* interstitial H near the interface of orthorhombic Hf0.5Zr0.5O2(100) on amorphous SiO2, 0.9 Å into the amorphous SiO2 from interface 1, bonded to 1 O at charge +1, bonded to 1 Si at charge -1: HISS (remark: one site in one model; the H stays a proton, with its electrons on the stack's own atoms; the same calculation in HSE06 missed its lab check) spacing of the (q/q−1) and (q+1/q) charge transition levels, U_eff = ε(q/q−1) − ε(q+1/q), at q = 0 -3.00 eV
* interstitial oxygen in amorphous indium gallium zinc oxide (In:Ga:Zn = 10:1:1), site where the 0 charge state forms a peroxide anion, each O coordinated to two In, at 2.18 and 2.26 Å for one O and 2.16 and 2.22 Å for the other: HSE06 (relaxed in HSE06) (remark: a learned potential made the glass; not checked against measurements, and a related check on crystals missed; one site in one model) effective correlation energy U_eff -0.66 eV
* O vacancy near the interface of HfO$_2$/SiO$_2$ on the (001) surface of Si, 2.1 Å into the amorphous SiO2 from interface 2, the first interface of SiO2 with HfO2, at a site bonded to 2 Si: HISS (remark: one site in one model; includes a wider rearrangement of the stack; not converged with the cell's size; the same calculation in HSE06 missed its lab check) spacing of the (q/q−1) and (q+1/q) charge transition levels, U_eff = ε(q/q−1) − ε(q+1/q), at q = +1 -0.89 eV
* Si vacancy (V_Si) near the interface of SiO$_2$ with the polar basal faces of 4H-SiC, within the 4H-SiC layer, 6.4 Å from its C-polar (000$\bar{1}$) face adjoining SiO$_2$ at interface 2, site bonded to 4 C: DFT-r2SCAN (remark: one site in one model; the same calculation in HSE06 missed its lab check) spacing of the (q/q−1) and (q+1/q) charge transition levels, U_eff = ε(q/q−1) − ε(q+1/q), at q = -2 0.34 eV, spacing of the (q/q−1) and (q+1/q) charge transition levels, U_eff = ε(q/q−1) − ε(q+1/q), at q = -3 0.47 eV
* an O vacancy near the interface of amorphous SiO2 on amorphous InGaZnO4 (model 2), 1.7 Å into the amorphous SiO2 from interface 1, at a site bonded to 2 Si: DFT-r2SCAN (remark: one site in one model; a nearby site is lower; a lower state of another sort isn't counted; includes a wider rearrangement of the stack; not converged with the cell's size; the same calculation in HSE06 missed its lab check) spacing of the (q/q−1) and (q+1/q) charge transition levels, U_eff = ε(q/q−1) − ε(q+1/q), at q = +1 -0.61 eV
* O at an interstitial site in low-density amorphous InGaZnO$_4$, ρ = 4.75 g cm⁻³, at a site where it rests at charge 0 as a peroxide ion, with O bonded to Ga at 1.86 Å, and O bonded to Zn at 1.97 Å, In at 2.14 Å: HISS (remark: a learned potential made the glass; not checked against measurements, and a related check on crystals missed; a single hole may be bound too weakly; one site in one model) effective correlation energy U_eff -0.85 eV
* O vacancy near the Al$_2$O$_3$/4H-SiC(0001) interface, interface 2 between 4H-SiC (C face, (000$\bar{1}$)) and amorphous Al$_2$O$_3$, 1.8 Å into the Al$_2$O$_3$, 3 Al nearest neighbours: HISS (remark: one site in one model; not converged with the cell's size; the same calculation in HSE06 missed its lab check) spacing of the (q/q−1) and (q+1/q) charge transition levels, U_eff = ε(q/q−1) − ε(q+1/q), at q = -1 0.59 eV
* O at an interstitial site in amorphous In-Ga oxide (In:Ga = 1:5 at. ratio), site geometry at q = 0: peroxide, O(1)–Ga 1.89 Å, O(1)–In 2.19 Å, O(2)–Ga 1.92, 1.99 Å: HISS (remark: a learned potential made the glass; not checked against measurements, and a related check on crystals missed; a single hole may be bound too weakly; one site in one model; a lower form of another sort isn't counted) effective correlation energy U_eff -0.99 eV
* interstitial oxygen in amorphous indium gallium zinc oxide (In:Ga:Zn = 2:3:1), peroxide site, bond lengths at q = 0: O(1)–Ga 1.97 Å, O(1)–In 2.33 and 2.58 Å, O(2)–In 2.29 and 2.43 Å: DFT-HSE06 (remark: a learned potential made the glass; not checked against measurements, and a related check on crystals missed; a single hole may be bound too weakly; one site in one model) effective correlation energy U_eff -0.53 eV
* O-site N in amorphous Ga-Zn mixed oxide ([Ga]:[Zn] = 5:1), in place of an O atom that had three Ga nearest neighbors at 1.85, 1.85 and 1.89 Å: DFT-r2SCAN (remark: a learned potential made the glass; not checked against measurements, and a related check on crystals missed; a single hole may be bound too weakly; one site in one model) effective correlation energy U_eff -0.82 eV
* Ga_Hf near the a-HfO$_2$/a-InGaZn$_4$O$_7$ interface, 0.7 Å deep in the a-HfO$_2$ layer measured from interface 1, bonded to 5 O: DFT-r2SCAN (remark: one site in one model; the same calculation in HSE06 missed its lab check) spacing of the (q/q−1) and (q+1/q) charge transition levels, U_eff = ε(q/q−1) − ε(q+1/q), at q = 0 -0.05 eV
* extra H atom at an interstitial site near the amorphous HfO$_2$/amorphous Al$_2$O$_3$ interface, z = 4.6 Å into a-Al$_2$O$_3$ (z = 0 at interface 2), nearest bonded atoms 1 O at q = +1 and 2 Al at q = -1: HISS (remark: one site in one model; the same calculation in HSE06 missed its lab check) spacing of the (q/q−1) and (q+1/q) charge transition levels, U_eff = ε(q/q−1) − ε(q+1/q), at q = 0 -3.18 eV
* near-interfacial oxygen vacancy in the Al$_2$O$_3$/Ge(001) system, d = 3.5 Å into a-Al$_2$O$_3$ from interface #1, Ge(001) (upper face)/Al$_2$O$_3$, site CN = 3 (to Al): DFT-r2SCAN (remark: one site in one model; includes a wider rearrangement of the stack; not converged with the cell's size; a lower structure may be missing; the same calculation in HSE06 missed its lab check) spacing of the (q/q−1) and (q+1/q) charge transition levels, U_eff = ε(q/q−1) − ε(q+1/q), at q = +1 -1.61 eV
* an interstitial O2 molecule in amorphous In-Ga-Zn oxide (In:Ga:Zn = 5:1:6), at a site beside a void where it rests at charge 0 as a triplet O2 molecule, with O bonded to no metal, and O bonded to In at 2.60 Å: HISS (remark: a learned potential made the glass; not checked against measurements, and a related check on crystals missed; one site in one model) effective correlation energy U_eff 0.66 eV
* Si vacancy near the interface of SiO2 on Si(001) under 1.5% biaxial tension, 2.1 Å on the Si side of interface 1, site bonded to 4 Si atoms: HISS (remark: one site in one model; the defect moves or rebonds away from this site; includes a wider rearrangement of the stack; the same calculation in HSE06 missed its lab check) spacing of the (q/q−1) and (q+1/q) charge transition levels, U_eff = ε(q/q−1) − ε(q+1/q), at q = +1 0.05 eV
* interstitial molecular O$_2$ in amorphous indium zinc oxide (In:Zn = 1:3), at the edge of a void, where it stays an S = 1 O$_2$ molecule at net charge 0, one O with no metal neighbor and the other attached to Zn at 2.27 Å: HSE06 (relaxed in HSE06) (remark: a learned potential made the glass; not checked against measurements, and a related check on crystals missed; one site in one model; includes a lasting rearrangement of the glass) effective correlation energy U_eff 0.69 eV
* an N vacancy near the interface of Si3N4 on Si(001), 0.3 Å into the amorphous Si3N4 from interface 1, at a site bonded to 3 Si: HISS (remark: one site in one model; a nearby site is lower; a lower state of another sort isn't counted; the carrier is trapped on other atoms nearby; the defect moves or rebonds away from this site; not converged with the cell's size; the same calculation in HSE06 missed its lab check) spacing of the (q/q−1) and (q+1/q) charge transition levels, U_eff = ε(q/q−1) − ε(q+1/q), at q = 0 0.61 eV
* a Se vacancy near the interface of amorphous HfO2 on monolayer WSe2, 1.6 Å into the monolayer WSe2 from interface 2, at a site bonded to 3 W: r2SCAN+rVV10 (remark: one site in one model; the same calculation in HSE06 missed its lab check) spacing of the (q/q−1) and (q+1/q) charge transition levels, U_eff = ε(q/q−1) − ε(q+1/q), at q = -1 0.48 eV
* interstitial molecular O$_2$ in amorphous indium zinc oxide (In:Zn = 1:1), at a site beside a void where it rests at charge 0 as a triplet O2 molecule, with O bonded to In at 2.60 Å, and O bonded to Zn at 2.29 Å, Zn at 2.40 Å: HISS (remark: a learned potential made the glass; not checked against measurements, and a related check on crystals missed; one site in one model; includes a lasting rearrangement of the glass) effective correlation energy U_eff 1.01 eV
* interstitial O in amorphous In-Ga-Zn oxide (In:Ga:Zn = 1:2:1), at a site where it rests at charge 0 as a peroxide ion, with O bonded to Zn at 2.08 Å, Ga at 2.17 Å, In at 2.22 Å, and O bonded to Ga at 2.12 Å, In at 2.18 Å: DFT-HSE06 (remark: a learned potential made the glass; not checked against measurements, and a related check on crystals missed; a single hole may be bound too weakly; one site in one model; a lower form of another sort isn't counted) effective correlation energy U_eff -1.17 eV
* O at an interstitial site in amorphous In-Ga oxide (In:Ga = 1:1 at. ratio), at a site where it rests at charge 0 as a peroxide ion, with O bonded to In at 2.17 Å, In at 2.19 Å, and O bonded to Ga at 1.96 Å, Ga at 2.20 Å, In at 2.29 Å: DFT-HSE06 (remark: a learned potential made the glass; not checked against measurements, and a related check on crystals missed; a single hole may be bound too weakly; one site in one model) effective correlation energy U_eff -1.06 eV
* an O vacancy near the interface of amorphous Al2O3 on amorphous In3GaZn2O8, 2.1 Å into the amorphous Al2O3 from interface 2, at a site bonded to 2 Al: TASK (remark: one site in one model; not converged with the cell's size; a lower structure may be missing; the same calculation in HSE06 missed its lab check) spacing of the (q/q−1) and (q+1/q) charge transition levels, U_eff = ε(q/q−1) − ε(q+1/q), at q = +1 -0.74 eV
* interstitial O$_2$ in a-InGaZnO with In:Ga:Zn = 3:2:1, averaged over void-adjacent sites: DD-PBE0 (remark: a learned potential made the glass; not checked against measurements, and a related check on crystals missed) effective correlation energy U_eff 0.27 eV
* O-site N in amorphous In-Zn mixed oxide ([In]:[Zn] = 2:1), on the site of a host O formerly bound to In (2.13 Å), In (2.17 Å), In (2.18 Å) and In (2.24 Å): HSE06 (relaxed in HSE06) (remark: a learned potential made the glass; not checked against measurements, and a related check on crystals missed; one site in one model; the glass itself moved as HSE06 relaxed it) effective correlation energy U_eff -0.54 eV
* O-site N in amorphous Ga-Zn mixed oxide ([Ga]:[Zn] = 1:1), at the oxygen site bound to gallium at 1.84 and 1.89 Å and to zinc at 1.91 Å before defect formation: DD-PBE0 (remark: a learned potential made the glass; not checked against measurements, and a related check on crystals missed; a single hole may be bound too weakly; one site in one model) effective correlation energy U_eff 0.49 eV
* interstitial O$_2$ in a-InGaZnO with In:Ga:Zn = 4:2:3, at the edge of a void, where it stays an S = 1 O$_2$ molecule at net charge 0, one O with no metal neighbor and the other attached to In at 2.59 Å: HSE06 (relaxed in HSE06) (remark: a learned potential made the glass; not checked against measurements, and a related check on crystals missed; one site in one model; includes a lasting rearrangement of the glass) effective correlation energy U_eff 0.47 eV
* O at an interstitial site in amorphous In-Ga oxide (In:Ga = 3:1 at. ratio), site where the 0 charge state forms a peroxide anion, each O coordinated to two In, at 2.12 and 2.24 Å for one O and 2.20 and 2.28 Å for the other: DFT-HSE06 (remark: a learned potential made the glass; not checked against measurements, and a related check on crystals missed; a single hole may be bound too weakly; one site in one model) effective correlation energy U_eff -0.76 eV
* O at an interstitial site in amorphous In-Ga oxide (In:Ga = 2:1 at. ratio), site where the 0 charge state forms a peroxide anion, each O coordinated to two In, at 2.10 and 2.12 Å for one O and 2.27 and 2.33 Å for the other: DFT-r2SCAN (remark: a learned potential made the glass; not checked against measurements, and a related check on crystals missed; a single hole may be bound too weakly; one site in one model) effective correlation energy U_eff -0.54 eV
* O-site N in amorphous Ga-Zn mixed oxide ([Ga]:[Zn] = 1:2), oxygen position formerly bound to one gallium (1.82 Å) and two zinc atoms (1.92, 1.99 Å): HISS (remark: a learned potential made the glass; not checked against measurements, and a related check on crystals missed; a single hole may be bound too weakly; one site in one model) effective correlation energy U_eff 1.38 eV
* an O vacancy near the interface of amorphous Al2O3 on amorphous InGaZnO4, 5.1 Å into the amorphous Al2O3 from interface 1, at a site bonded to 4 Al: DFT-HSE06 (remark: one site in one model; a nearby site is lower; a lower state of another sort isn't counted; a lower structure may be missing; this method missed its lab check) spacing of the (q/q−1) and (q+1/q) charge transition levels, U_eff = ε(q/q−1) − ε(q+1/q), at q = +1 -0.28 eV
* interstitial H near the Si$_{0.75}$Ge$_{0.25}$/Si(001) interface, with the Si$_{0.75}$Ge$_{0.25}$ pseudomorphic, 1.3 Å on the Si side of interface 1, coordinated by 2 Si at charge +1 and by 1 Si at charge -1: DFT-r2SCAN (remark: one site in one model; the same calculation in HSE06 missed its lab check) spacing of the (q/q−1) and (q+1/q) charge transition levels, U_eff = ε(q/q−1) − ε(q+1/q), at q = 0 -0.12 eV
* extra H atom at an interstitial site near the amorphous Al$_2$O$_3$/amorphous SiO$_2$ interface, z = 0.3 Å into a-SiO$_2$ (z = 0 at interface 2), nearest bonded atoms 1 O at q = +1 and 1 Al at q = -1: DFT-r2SCAN (remark: one site in one model; the H stays a proton, with its electrons on the stack's own atoms; the same calculation in HSE06 missed its lab check) spacing of the (q/q−1) and (q+1/q) charge transition levels, U_eff = ε(q/q−1) − ε(q+1/q), at q = 0 -2.50 eV